Computed values

## (2×1) Si(100) with H on every dimer atom, one each, etch step (*Si)SiF3 + HF(g) + HF(g) → *SiH + HF(g) + SiF4(g) (HF breaking the last Si-Si back bond, with a second HF as the proton's relay; once the site has reacted with 2 HF), surface unit cell of 1.18 nm²
r2SCAN+rVV10 results
remark: this method missed its lab check on barriers
intrinsic activation energy (relative to the adsorbed reactant): 1.56 eV
transition state energy with respect to the separated reactants: 0.83 eV
reverse activation energy from an intermediate: 2.87 eV

## Si0.5Ge0.5(100)-(2×1) slab with every dimer atom bonded to a single F, etch step F(g) → F (on the site's own Ge), with none of the surface's bonds parted (the first reaction of F• near the Ge-Ge back bond of (*Ge)2GeF2; once the site has reacted with 1 F2), surface unit cell of 1.22 nm²
RPBE//r2SCAN+rVV10 results
remark: r2SCAN+rVV10 missed its lab check on barriers; a barrierless path may exist; another bond may react more easily; its electronic state is in doubt; one random arrangement of the alloy; semilocal DFT tends to lower or remove radicals' barriers; the etchant has already bound at the start; the saddle may be that of another motion
E_TS − E_IS: 0.56 eV
transition state energy with respect to the separated reactants: -2.76 eV

## amorphous SiO2 with 4.1 OH groups per square nanometer, reaction O-H* + (O)2HfCl2* → (O)3HfCl* + HCl (later ligand exchange; following O-H* + HfCl4 → O-HfCl3* + HCl and then O-H* + O-HfCl3* → (O)2HfCl2* + HCl; the grafted Hf is bonded to two O and one OH of the surface), surface cell area 1.45 nm²
HSE06-D3(BJ)//r2SCAN+rVV10 results
remark: r2SCAN+rVV10 missed its lab check on barriers; one patch of a glass that a learned potential made
activation energy: 0.99 eV
reverse barrier from the adsorbed products: 0.29 eV
effective energy barrier including the desorption step (largest climb from any state to any later state): 1.30 eV

## bare TiN(100), reaction BuNH2 → C4H10N* + H* (by C-H scission, with the H going to the surface's N; BuNH2 = butylamine), 1.16 nm² cell
optB88-vdW//r2SCAN+rVV10 results
remark: r2SCAN+rVV10 missed its lab check on barriers
E_a from the adsorbed state: 1.43 eV
E_TS relative to the separated reactants: 0.11 eV

## β-Si3N4(0001) terminated with 6.0 NH2 and 6.0 NH groups per nm², reaction N-H* + Hf(OMe)4 → N-Hf(OMe)3* + MeOH (first ligand exchange), surface cell area 1.50 nm²
ωB97M-V//r2SCAN+rVV10 results
remark: r2SCAN+rVV10 missed its lab check on barriers
activation barrier from the adsorbed state: 0.87 eV
E_TS relative to separated reactants: -0.37 eV
reverse barrier from the adsorbed products: 0.36 eV
effective energy barrier including the desorption step (largest climb from any state to any later state): 1.35 eV

## ZnF2(110), ligand transfer F* + SiCl2(CH3)2 → Cl* + SiFCl(CH3)2, which hands Cl to a top Zn atom (originally bonded to 5 F), 1.65 nm² cell
r2SCAN+rVV10 results
remark: this method missed its lab check on barriers
intrinsic activation energy (relative to the adsorbed reactant): 0.89 eV
transition state energy with respect to the separated reactants: -0.26 eV
reverse barrier from the adsorbed products: 0.79 eV
overall activation barrier including product desorption (maximum energy increase from any state to a subsequent one): 0.89 eV

## hydroxyl-covered α-Al2O3(0001) surface bearing 15.3 bridging OH groups nm⁻², reaction O-H* + SiH2I2 → O-SiH2I* + HI (first ligand exchange), surface cell area 1.37 nm²
rev-vdW-DF2//r2SCAN+rVV10 results
remark: r2SCAN+rVV10 missed its lab check on barriers; the saddle covers only part of the step
E_a (relative to an intermediate): 0.19 eV
E_TS relative to separated reactants: -0.32 eV
effective energy barrier including the desorption step (largest climb from any state to any later state): 0.66 eV